| Crystal | Symmetry | Functional | E_form [eV/atom] |
|---|---|---|---|
| Ga5InAs6 | #156 | r2SCAN | -0.43 |
| Si5C3Ge2 | #44 | PET-MAD-S 1.6 (machine-learned potential) | 0.53 |